1. Nb4Se3S5 (Cm): LDA (remark: doubtful: it includes the strain energy of another functional's geometry) mixing enthalpy with respect to P-3m1 NbSe2 and P-3m1 NbS2 -0.016 meV/atom